Calculations on an O vacancy with added F near the interface of amorphous Al2O3 on amorphous In3GaZn2O8 (5.2 Å into the amorphous Al2O3 from interface 1) with HSE06 (remark: one site in one model; a nearby site is lower; a lower state of another sort isn't counted; a lower structure may be missing; not checked against measurements) yield a fluorine binding energy with respect to interstitial F 4.8 Å into amorphous Al₂O₃ (positive = bound), Fermi level at the valence-band maximum of amorphous In₃GaZn₂O₈ of 2.16 eV, a fluorine binding energy with respect to interstitial F 4.8 Å into amorphous Al₂O₃ (positive = bound), Fermi level in the middle of the amorphous In₃GaZn₂O₈ band gap of 2.16 eV and an E_B, positive when bound, relative to interstitial F 4.8 Å deep in amorphous Al₂O₃, E_F = E_CBM of amorphous In₃GaZn₂O₈ of 2.16 eV.